First-principles data

We ran r2SCAN, against HSE06's band edges on Ga on Hf's site in Sr2HfO4 [P42/ncm] and found that its defect's acceptor level, above the valence-band top is 1.15 eV, its defect's deepest level, from the nearer band edge is 1.15 eV, its peak of the defect's emission is 3.11 eV and its defect's classical barrier to capture is 2.11 eV.

We ran r2SCAN, against HSE06's band edges on Ag on Zn's site in AgZn3GaS5 [P1] and found that its defect's acceptor level, above the valence-band top is 0.66 eV and its defect's deepest level, from the nearer band edge is 0.66 eV.

We ran r2SCAN, against HSE06's band edges on Mg on Ga's site in Sr3Ga2O6 [I4/mmm] and found that its defect's acceptor level, above the valence-band top is 0.60 eV and its defect's deepest level, from the nearer band edge is 0.60 eV.

When magnesium at the gallium position in ZnInGaO4 [No. 160] is calculated with r2SCAN, against HSE06's band edges, the defect's acceptor level, above the valence-band top is 0.84 eV, the defect's deepest level, from the nearer band edge is 0.84 eV, the peak of the defect's emission is 1.50 eV and the defect's classical barrier to capture is 0.82 eV.

When antimony at the selenium position in CdZn4Te4Se [No. 44] is calculated with r2SCAN+rVV10, against HSE06's band edges, the defect's acceptor level, above the valence-band top is 0.52 eV and the defect's deepest level, from the nearer band edge is 0.52 eV.

When cadmium at the aluminum position in Sr12Al14O33 [No. 82] is calculated with r2SCAN, against HSE06's band edges, the defect's acceptor level, above the valence-band top is 1.11 eV, the defect's deepest level, from the nearer band edge is 1.11 eV, the peak of the defect's emission is 0.48 eV and the defect's classical barrier to capture is 0.05 eV.

When potassium at the radium position in Ra2SiS4 [No. 62] is calculated with r2SCAN, against HSE06's band edges, the defect's acceptor level, above the valence-band top is 0.73 eV, the peak of the defect's emission is 2.52 eV and the defect's classical barrier to capture is 1.74 eV.

We ran r2SCAN, against HSE06's band edges on magnesium at the gallium position in RbGaO2 [No. 61] and found that its defect's acceptor level, above the valence-band top is 1.70 eV, its defect's deepest level, from the nearer band edge is 1.70 eV, its peak of the defect's emission is 2.15 eV and its defect's classical barrier to capture is 1.12 eV.